Y8GaP3Te4 (space group R-3m, No. 166) / r2SCAN+rVV10 / imaginary part of the interband dielectric function at 0.5 eV 9.1 / imaginary part of the interband dielectric function at 0.75 eV 9.9 / imaginary part of the interband dielectric function at 1 eV 12 / imaginary part of the interband dielectric function at 1.25 eV 8.9 / imaginary part of the interband dielectric function at 1.5 eV 8.1 / imaginary part of the interband dielectric function at 2 eV 5.0